First-principles data

compound, symmetry, theory, result
Y3Mg3PdCu2, P-62m, r2SCAN, plasma frequency 3.69 eV; Fermi velocity vF (rms) 3.47 ×10⁵ m/s; bulk resistivity × electron mean free path 14.3 ×10⁻¹⁶ Ω m²; lowest plasma frequency ωp 3.15 eV; highest plasma frequency ωp in any direction 4.58 eV; best-axis ρλ 9.03 ×10⁻¹⁶ Ω m²
Ca4IrZn, C2/c, r2SCAN, elastic modulus c11 63.8 GPa; elastic modulus c12 10.4 GPa; elastic modulus c13 14.6 GPa; elastic modulus c22 59.3 GPa; elastic modulus c23 18.6 GPa; elastic modulus c33 63.0 GPa
Ni3Cu, I4/mmm, r2SCAN, plasma frequency 5.49 eV; Fermi velocity vF (rms) 3.77 ×10⁵ m/s; bulk resistivity × electron mean free path 8.40 ×10⁻¹⁶ Ω m²; lowest plasma frequency ωp 5.30 eV; highest plasma frequency ωp in any direction 5.58 eV; best-axis ρλ 8.14 ×10⁻¹⁶ Ω m²
YNi12B6, Cmc21, r2SCAN, ⟨V_Bader⟩(Y) 14.8 Å^3; ⟨V_Bader⟩(Ni) 10.6 Å^3; ⟨V_Bader⟩(B) 7.8 Å^3
CsBrF2, R-3m, HSE06, calculated band-gap energy 4.92 eV
LaNb2Ru2, I4/mmm, r2SCAN, electric field gradient Vzz at La 6.11 ×10²¹ V/m²; electric field gradient asymmetry η at the lanthanum nucleus 0.00; unsigned quadrupole coupling constant (QCC) of La 30.4 MHz; highest nuclear quadrupole resonance frequency of lanthanum 6.52 MHz; electric field gradient Vzz at Nb 10.5 ×10²¹ V/m²; electric field gradient asymmetry η at the niobium nucleus 0.00
NaCu3Ru4O12, Im-3, r2SCAN, bulk modulus B 237 GPa
RaAgO2, P4/mmm, r2SCAN, density of states at the Fermi energy 0.15 per eV per atom
Cs2Na2B10O17, C2/c, r2SCAN, electric field gradient Vzz at Cs -4.97 ×10²¹ V/m²; electric field gradient asymmetry η at the cesium nucleus 0.58; unsigned quadrupole coupling constant (QCC) of Cs 0.413 MHz; highest nuclear quadrupole resonance frequency of cesium 0.085 MHz; electric field gradient Vzz at Na -1.31 ×10²¹ V/m²; electric field gradient asymmetry η at the sodium nucleus 0.74
NbPdAl, Cmcm, r2SCAN, average net Bader charge per Nb atom 0.45 e; average net Bader charge per Pd atom -1.71 e; average net Bader charge per Al atom 1.26 e
Hf6CoAs2, P-62m, r2SCAN, shortest Hf–Co bond length 2.53 Å; shortest Hf–As bond length 2.85 Å
Rb3InSi5O12(OH)2, Cc, r2SCAN, B/G 1.66; longitudinal speed of sound 5.00 km s⁻¹; transverse elastic wave velocity vt 2.89 km s⁻¹; mean acoustic wave velocity 3.21 km s⁻¹; θD 394 K; minimum lattice thermal conductivity 1.0 W/m·K